First-principles data

Task: estimate the r²SCAN result for Ni2PtIn [P4/mmm].
Answer: nearest neighbours (Ni–In) 2.69 Å and nearest neighbours (Ni–Pt) 2.69 Å

Q: What does r²SCAN give for Rh2 Si4 Zr3 [C2/m]?
A: The mean interband ε2 from 800 to 2500 nm is 35.

Q: What does r²SCAN give for Ga1 Mn1 Ni2 [I4/mmm] (remark: metallic, and in good metals electrons carry most of the heat)?
A: The electronic thermal conductivity by Wiedemann Franz at 300 K (PBEsol) is 99 W/(m K), the bulk over shear modulus is 2.39, the longitudinal sound speed is 5.55 km/s, the transverse sound speed is 2.88 km/s, the mean sound speed is 3.22 km/s, the Debye temperature is 419 K and the minimum lattice thermal conductivity is 1.2 W/(m K).

Q: What does r²SCAN give for Ni5 Sb1 Ti1 [P4/mmm]?
A: The quadrupole coupling size (Sb) is 58.8 MHz and the highest NQR line (Sb) is 17.6 MHz.

Q: What does r²SCAN give for Li3 Se8 U3 V1 [R$\bar{3}$m]?
A: The formation energy is -1.49 eV/atom.

Q: What does r²SCAN give for Ca1 Mg2 Rh1 [Cmcm]?
A: The resistivity times mean free path along worst axis is 19.8 ×10⁻¹⁶ Ω m².

Task: estimate the r²SCAN+rVV10 result for Sn3IrS8 [R-3m].
Answer: states at Fermi level with spin-orbit coupling 0.68 per eV per atom

Q: What does r²SCAN give for the 189Os nuclear gamma resonance (NGR) spectrum of C3 Os1 Sc3 [Cmcm]?
A: The isomer shift against a source of ¹⁸⁹Ir (Os) is -1.89 mm/s.

Q: What does r²SCAN+U give for Li7Co3Mn2O12 [C2/m]?
A: The formation energy is -1.95 eV/atom.

Q: What does r²SCAN give for Al1 Ga1 Zn2 [P4/mmm]?
A: The absorption of a small sphere in water (400 to 700 nm) is 3.8 μm²/μm³ and the absorption of a small sphere in water (700 to 1350 nm) is 1.3 μm²/μm³.

Q: What does r²SCAN+rVV10 shifted to the HSE06 gap give for BaAuCmSe$_{3}$ [Cmcm]?
A: The refractive index at long wavelengths is 2.74, the electronic permittivity is 7.50, the refractive index at 589 nm is 3.05, the birefringence at long wavelengths is 0.072, the birefringence at 589 nm is 0.138 and the onset of direct absorption at 1 per μm is 2.30 eV.

Task: estimate the r²SCAN+U shifted to the HSE06 gap result for Ge1 Ni1 O6 Te1 [P$\bar{3}$1c].
Answer: refractive index at 589 nm (across c) 2.00 and refractive index at 589 nm (along c) 1.93

Task: estimate the r²SCAN result for Cu2 Ga1 Ti3 [P4/mmm].
Answer: unscreened plasma energy of free electrons 4.28 eV, least unscreened plasma energy over polarisations 2.62 eV, lowest plasmon 14.89 eV, sunlight absorbed by an opaque piece 43 %, daylight through a 10 nm film 26 % and width of hyperbolic range 0.00 eV

Task: estimate the r²SCAN result for Cu6 Mg1 S6 [R$\bar{3}$m].
Answer: permittivity at 633 nm (ε1) 5.1 and permittivity at 633 nm (ε2) 1.6

Q: What does r²SCAN give for Cr1 Mg1 S4 V1 [Imma]?
A: The effective density of valence states at 300 K is 1.3e+20 per cm³, the distance to the next valence band of its spin is 0.07 eV and the distance to the valence top of the other spin is 0.75 eV.

Task: estimate the r²SCAN+rVV10 result for Ag1 Ba1 Pd1 Sb2 [P4/nmm].
Answer: elastic constant (C11) 110 GPa, elastic constant (C12) 44.7 GPa, elastic constant (C13) 57.1 GPa, elastic constant (C33) 105 GPa, elastic constant (C44) 35.2 GPa and elastic constant (C66) 26.2 GPa

Task: estimate the r²SCAN result for Ir1 Ru4 Ti5 [P4/mmm].
Answer: permittivity at 633 nm (ε1) 20 and permittivity at 633 nm (ε2) 35

Q: What does r²SCAN give for Ti1 W1 [P2$_{1}$/m]?
A: The nearest neighbours (Ti–W) is 2.66 Å and the nearest neighbours (W–W) is 2.69 Å.

Q: What does r²SCAN give for C1 F2 La2 [P$\bar{3}$m1]?
A: The distance to the next valence band is 0.03 eV.

Task: estimate the r²SCAN result for Ir2 P1 Y1 [I4$_{1}$/amd].
Answer: reflectance (450 nm) 49 %, reflectance (550 nm) 51 %, reflectance (633 nm) 50 % and reflectance (650 nm) 51 %

Q: What does r²SCAN give for LaScW2C3 [Cm]?
A: The shear modulus is 89.5 GPa, the Young's modulus is 226 GPa, the Poisson ratio is 0.26, the density is 9.31 g/cm³, the hydrostatic bulk modulus is 153 GPa and the universal anisotropy index is 0.42.

Q: What does r²SCAN+rVV10 give for In2 S3 Se1 Zn1 [P2/m]?
A: The electron mass (at 4° from the normal to the ab plane) is 0.21 m_e and the electron mass (across that direction) is 0.18 m_e.

Q: What does r²SCAN+rVV10 give for YZrSb [P4/nmm]?
A: The unscreened plasma energy of free electrons is 3.30 eV, the least unscreened plasma energy over polarisations is 2.02 eV, the lowest plasmon is 15.77 eV, the sunlight absorbed by an opaque piece is 52 %, the daylight through a 10 nm film is 36 % and the width of hyperbolic range is 0.00 eV.

Q: What does r²SCAN give for Cr2 Mg1 Mn1 Se6 [R3]?
A: The shear modulus is 38.7 GPa, the Young's modulus is 98.7 GPa, the Poisson ratio is 0.28, the density is 5.28 g/cm³, the hydrostatic bulk modulus is 73.3 GPa and the universal anisotropy index is 0.20.